compound  system  functional  remark  outward E_kin of H after escape (estimate for 4.474 eV recoil) [eV]  outward E_kin of H after escape (estimate for 5.756 eV recoil) [eV]
Si(111), with one H on each top Si atom, then modified (added HF: 1.7 per nm²)  recoil ejection of H from the surface, kick along the outward normal to the H atom, which has 1 H-Si bond to the surface and is outermost, 1.15 nm² cell at 0 K  r2SCAN molecular dynamics  not checked against measurements  0.16  1.57